Computed values

scalar-relativistic r2SCAN run on isolated neutral Cd–Ta atom pair, lowest electronic state found, relative to the separated-atom limit (remark: not checked against measurements; lacks spin-orbit coupling, which matters here) finished: interatomic potential at 1.1 Å = 163.4 eV, interatomic potential at 1.2 Å = 106.0 eV, interatomic potential at 1.3 Å = 69.63 eV, interatomic potential at 1.4 Å = 46.15 eV, interatomic potential at 1.5 Å = 30.79 eV, interatomic potential at 1.6 Å = 20.63 eV
r2SCAN on r2SCAN+rVV10 geometries run on clean Ru(0001) surface, surface Ru atom (bonded to 9 Ru, and to 2 C of the adsorbate; level with the adsorbate-free surface's top heavy atom) beside reacted PhSH (split into C6H5S (on Ru) and H (on Ru)), surface coverage 0.99 nm⁻² (remark: other products may be lower) finished: Ru Bader charge (ground state) = 0.10 e, Q_Bader of Ru (final state, incl. core-hole charge) = -0.20 e
HSE06 on r2SCAN geometries run on amorphous In-Ga-Zn-O (In:Ga:Zn = 1:1:2), H atom (neighbours Zn at 1.69 Å (which has 3 O), Zn at 1.75 Å (4 O); nearest O at 2.57 and 2.82 Å) at an O vacancy holding one H (charge 0; as H on metal; the missing O was bonded to 1 In and 2 Zn; nearest metals In at 1.6 Å, Zn at 2.2 Å, Zn at 2.4 Å, Zn at 3.1 Å and Ga at 3.4 Å) (remark: a learned potential made the glass; it may ionize in a larger cell; this form is never the stable one in HSE06) finished: local s spin magnetization inside the PAW sphere = 0.003 electrons
HSE run on phosphorus atom replacing selenium in a free-standing 1T-SnSe2 monolayer (remark: the defect holds the carrier little better than the perfect sheet does; the same atoms are lower as another defect; such values missed their lab check) finished: trap level Et − Ev (+2/+1) = -0.08 eV, trap depth Ec − Et (+2/+1) = 1.60 eV, (+2/+1) charge transition level relative to the vacuum level = -6.66 eV